{"formula": "monoclinic Sc5Ga2N7", "sg": "C2/m", "xc": "MACE-MPA-0 (machine-learned potential)", "min. optical phonon freq. at Γ (imag. as negative) [1/cm]": 84.36}
{"formula": "tetragonal Cd2AsH", "sg": "P4/mmm", "xc": "r²SCAN", "min. optical phonon freq. at Γ (imag. as negative) [1/cm]": -32.01}
{"formula": "zinc-blende GaAs", "case": "+1.5% biaxial strain in the (110) plane", "xc": "bond-order (force field)", "min. optical phonon freq. at Γ (imag. as negative) [1/cm]": 297.5}
{"formula": "wurtzite GaN", "sg": "P63mc", "case": "+3.6% biaxial strain in the (0001) plane, other dimensions held", "xc": "SevenNet-0 (machine-learned potential)", "min. optical phonon freq. at Γ (imag. as negative) [1/cm]": 137.3}
{"formula": "orthorhombic Pb2YInSe5", "sg": "Cmc21", "xc": "MACE-MPA-0 (machine-learned potential)", "min. optical phonon freq. at Γ (imag. as negative) [1/cm]": 21.06}
{"formula": "BaSiO3", "sg": "Amm2", "experiment": "BaSiO3 (P212121): refractive index 1.67", "xc": "PBEsol", "min. optical phonon freq. at Γ (imag. as negative) [1/cm]": 124.4, "direction-averaged optical dielectric constant": 3.819, "orientationally averaged refractive index in the long-wavelength limit": 1.954}
{"formula": "tetragonal Mo2Ga3", "sg": "P4/m", "xc": "PET-OMat-S (machine-learned potential)", "min. optical phonon freq. at Γ (imag. as negative) [1/cm]": 104.8}
{"formula": "cubic CsRbPtCl6", "sg": "F-43m", "case": "at 8 GPa", "xc": "PET-MAD-S 1.6 (machine-learned potential)", "min. optical phonon freq. at Γ (imag. as negative) [1/cm]": 84.59}